Calculated properties

CeMn2Ge2 in I4/mmm, neutral Ge vacancy, 25-atom cell, from the pure elements
functional: DFT-PBEsol
defect formation enthalpy ΔH_f: 3.50 eV

rhombohedral Al2InGaO6 in No. 146, neutral point defect Al_Ga, 40-atom supercell, elemental reference states
functional: PBE+D4
remark: doubtful: it includes the strain energy of another functional's geometry
defect formation enthalpy ΔH_f: -2.86 eV

MoSi2-type FeAl2, neutral point defect O_i, 27-atom supercell, elemental reference states
functional: MS2
remark: doubtful: it includes the strain energy of another functional's geometry
defect formation enthalpy ΔH_f: -0.68 eV

orthorhombic CuTaO3 in No. 63, neutral point defect V_Cu, 30-atom supercell, elemental reference states
functional: DFT-PBE
defect formation enthalpy ΔH_f: 0.12 eV

Cr2Te3 in R-3, neutral Cr vacancy (8-fold site), 30-atom cell, Te-rich
functional: DFT (LDA)
defect formation enthalpy ΔH_f: -0.17 eV

laitakarite (Bi4Se3) in R-3m, neutral Se-on-Bi antisite (next to 3 Bi and 3 Se), 28-atom cell, Se-rich
functional: PBE+D3
defect formation enthalpy ΔH_f: -0.97 eV

orthorhombic Al3P2As in No. 21, neutral point defect As_Al (next to 2 As and 2 P), 24-atom supercell, elemental reference states
functional: DFT-PBEsol
defect formation enthalpy ΔH_f: 2.38 eV

rhombohedral ordered Ge0.5Si2.5N4 in No. 166, neutral point defect V_N (next to 4 Si), 28-atom supercell, elemental reference states
functional: DFT (LDA)
remark: doubtful: it includes the strain energy of another functional's geometry
defect formation enthalpy ΔH_f: 5.53 eV

tetragonal ordered Hf0.75Ti0.25O2 in No. 121, neutral point defect V_O (3-fold site), 24-atom supercell, elemental reference states
functional: DFT-PBE
remark: doubtful: it includes the strain energy of another functional's geometry
defect formation enthalpy ΔH_f: 5.53 eV

Ge5Si in P63mc, neutral Ge vacancy (site 1 of 5), 36-atom cell, Ge-rich
functional: DFT-PBE
remark: doubtful
defect formation enthalpy ΔH_f: 2.23 eV

rhombohedral Ga5Al2PAs6 in No. 160, neutral point defect P_i, 42-atom supercell, elemental reference states
functional: PET-OMat-S (machine-learned potential)
defect formation enthalpy ΔH_f: 2.93 eV

Mg2CoO4 in Fd-3m, neutral Mg-on-Co antisite, 28-atom cell, from the pure elements
functional: DFT-PBE
remark: doubtful
defect formation enthalpy ΔH_f: -1.48 eV

cubic Li2AgAl in No. 216, neutral point defect V_Li (next to 4 Ag and 4 Li), 32-atom supercell, elemental reference states
functional: DFT-PBEsol
remark: doubtful
defect formation enthalpy ΔH_f: 1.36 eV

W3GeSi5 in Fmm2, neutral Si vacancy (next to 1 Ge, 4 Si and 5 W), 27-atom cell, from the pure elements
functional: DFT-r2SCAN
defect formation enthalpy ΔH_f: 2.49 eV

tetragonal Ca3Zr3Sn2C2 in No. 115, neutral point defect Sn_Zr (site 2 of 2), 30-atom supercell, elemental reference states
functional: DFT-PBEsol
defect formation enthalpy ΔH_f: 1.69 eV

tetragonal Ba3TaTi2O9 in No. 123, neutral point defect V_O (site 2 of 4), 30-atom supercell, elemental reference states
functional: DFT-PBE
defect formation enthalpy ΔH_f: 5.86 eV

BaGa4Se7 in Pc, neutral Se vacancy (site 4 of 7), 24-atom cell, from the pure elements
functional: PBEsol+D3
remark: doubtful: it includes the strain energy of another functional's geometry
defect formation enthalpy ΔH_f: 2.90 eV

LaAlO3 in I4/mcm, neutral Al vacancy, 40-atom cell, from the pure elements
functional: DFT-PBE
defect formation enthalpy ΔH_f: 11.79 eV

orthorhombic Ge2Si in No. 22, neutral point defect V_Ge (next to 4 Si), Si-rich limit, 30-atom supercell under -1% (110) biaxial strain ({100} of the parent cubic lattice)
functional: DFT (LDA)
remark: doubtful: it includes the strain energy of another functional's geometry
defect formation enthalpy ΔH_f: 3.31 eV

Ga8TeSe7 in P3m1, neutral Ga vacancy (site 7 of 8), 48-atom cell, from the pure elements
functional: SevenNet-0+D3(BJ) (machine-learned potential)
defect formation enthalpy ΔH_f: 1.90 eV

trigonal CaMg2Bi2 in No. 164, neutral point defect Mg_Ca, 30-atom supercell, elemental reference states
functional: SevenNet-0 (machine-learned potential)
defect formation enthalpy ΔH_f: 1.73 eV

trigonal Mg3CdZn2O6 in No. 156, neutral point defect Zn_Mg (site 2 of 3), 36-atom supercell, elemental reference states
functional: SevenNet-l3i5 (machine-learned potential)
defect formation enthalpy ΔH_f: 2.39 eV

trigonal TiSnS3Se in No. 156, neutral point defect Se_Sn, 24-atom supercell, elemental reference states
functional: r2SCAN+rVV10
remark: doubtful: it includes the strain energy of another functional's geometry
defect formation enthalpy ΔH_f: 2.00 eV

In5PAs4 in Cm, neutral In vacancy (site 1 of 5), 30-atom cell, from the pure elements
functional: DFT (LDA)
remark: doubtful: it includes the strain energy of another functional's geometry
defect formation enthalpy ΔH_f: 3.63 eV

monoclinic MgCd2Zn2S5 in No. 8, neutral point defect Zn_Cd (site 2 of 2), 30-atom supercell, elemental reference states
functional: PET-OMAD-S (machine-learned potential)
defect formation enthalpy ΔH_f: -0.44 eV

monoclinic Sn2GeSe6 in No. 12, neutral point defect V_Se (next to 2 Ge and 1 Sn), 27-atom supercell, elemental reference states
functional: revPBE+D3(BJ)
remark: doubtful: it includes the strain energy of another functional's geometry
defect formation enthalpy ΔH_f: 1.32 eV

hexagonal ordered W0.25Mo0.75Se2 in No. 187, neutral point defect Mo_Se (site 1 of 4), 36-atom supercell, elemental reference states
functional: DFT-PBE
remark: doubtful: it includes the strain energy of another functional's geometry
defect formation enthalpy ΔH_f: 4.72 eV

hexagonal InAl3C3 in No. 187, neutral point defect Al_In, 28-atom supercell, elemental reference states
functional: WC
remark: doubtful: it includes the strain energy of another functional's geometry
defect formation enthalpy ΔH_f: -0.69 eV

ZrCuSiP in P4/nmm, neutral P vacancy, 32-atom cell, from the pure elements
functional: DFT-PBEsol
defect formation enthalpy ΔH_f: 2.50 eV

monoclinic La2LuScO6 in No. 6, neutral point defect V_O (site 1 of 6), 30-atom supercell, elemental reference states
functional: DFT-PBE
remark: doubtful: it includes the strain energy of another functional's geometry
defect formation enthalpy ΔH_f: 6.19 eV

Ti2CSn MAX phase, neutral point defect Ti_Sn, 32-atom supercell, elemental reference states
functional: LAK
remark: doubtful: it includes the strain energy of another functional's geometry
defect formation enthalpy ΔH_f: 0.62 eV

trigonal ordered Cd0.5Zn0.5Se in No. 156, neutral point defect Zn_i, 32-atom supercell, elemental reference states
functional: PET-OMat-S (machine-learned potential)
defect formation enthalpy ΔH_f: 1.71 eV